DFT results

C2H2AgN7O4 (P212121) by r2SCAN+rVV10 → NN C–H separation 1.07 Å, NN O–N separation 1.23 Å, shortest N–N bond length 1.32 Å, NN Ag–N separation 2.24 Å
NiNbO4 (I41md) by r2SCAN+U → first-order pressure coefficient of the electronic gap 16.2 meV/GPa, calculated volumetric deformation potential of the energy gap -2.89 eV, log-log slope of magnetic moment versus volume 1.47, bulk modulus B 179 GPa
GdCuS2 (P21/c) by r²SCAN → average net Bader charge per Gd atom 1.91 e, average net Bader charge per Cu atom 0.45 e, average net Bader charge per S atom -1.18 e
Mg4Pt2Au (R-3m) by r²SCAN → intensity reflection coefficient at 450 nm 63 %, intensity reflection coefficient at 550 nm 66 %, intensity reflection coefficient at 633 nm 71 %, intensity reflection coefficient at 650 nm 72 %
RbBa2CrCl8 (P-1) by r2SCAN+U+rVV10 → electron effective mass m_n* (density of states) 15 m_e, effective density of states for electrons at T = 300 K 1.4e+21 per cm³, energy offset of the next same-spin conduction band 0.15 eV, m_h* 9.0 m_e, density-of-states mass m_d* for holes 7.6 m_e, valence band effective density of states N_v at 300 K 5.3e+20 per cm³
Sb16S3 (R-3m) by HSE → calculated band gap in the presence of spin-orbit coupling 0.00 eV
K3Na3NiF8 (R-3m) by r2SCAN+U → abs(C_Q) for Na 2.48 MHz, highest NQR transition frequency for Na 1.25 MHz, electric field gradient V_zz at Ni 0.082 ×10²¹ V/m², EFG asymmetry parameter η at the Ni site 0.00, abs(C_Q) for Ni 0.322 MHz, highest NQR transition frequency for Ni 0.161 MHz
AgSH (Aem2) by r2SCAN+rVV10 shifted to the HSE06 gap → refractive index n (λ → ∞) 2.27, electronic contribution to the dielectric constant 5.14, refractive index at 589 nm 2.41, long-wavelength Δn 0.094, birefringence value (Δn) at λ = 589 nm 0.176, direct absorption edge (α = 1 μm⁻¹) 2.79 eV
Sc2O (P-3m1) by r²SCAN → bulk modulus B_0 112 GPa
Am2(CN2)Cl2 (C2/m) by r²SCAN → NN C–N separation 1.23 Å, NN Am–N separation 2.57 Å, NN Am–Cl separation 2.97 Å
Sr2Rh3Ir (R-3m) by r²SCAN → free-carrier plasma energy without interband screening 4.27 eV, minimum Drude plasma frequency over polarization directions 4.08 eV, lowest plasmon energy 9.41 eV, plasmonic quality factor −ε_1/ε_2 at 633 nm 0.67, α_s (opaque sample) 33 %, T_vis of a 10 nm film 24 %
KBiCu2Cl6 (R-3) by r2SCAN shifted to the HSE06 gap with spin–orbit coupling → refractive index n (λ → ∞) 1.98, electronic contribution to the dielectric constant 3.93, refractive index at 589 nm 2.16, long-wavelength Δn 0.215, birefringence value (Δn) at λ = 589 nm 0.329, direct absorption edge (α = 1 μm⁻¹) 2.72 eV